First-principles data

monoclinic HfO2 (P21/c), Nb on Hf's site next to interstitial O, charge 0, spin 1/2, about C1 symmetry, nucleus: O with 3 Hf at 2.04 to 2.16 Å, 2.55 Å from the atom with the most spin; r2SCAN on HSE06 geometries (remark: this charge is never the stable one); quadrupole coupling eQVzz/h of ¹⁷O: 0.74 MHz; net spin on the atom (in its Voronoi cell): 0.035 electrons
α-Al2O3, Tc_Al center, charge 0, spin 1, about C1 symmetry, nucleus: O with 3 Al at 1.84 to 2.01 Å and 1 Tc at 2.05 Å, 2.05 Å from the atom with the most spin; r2SCAN on HSE06 geometries; quadrupole coupling eQVzz/h of ¹⁷O: 2.45 MHz; net spin on the atom (in its Voronoi cell): 0.035 electrons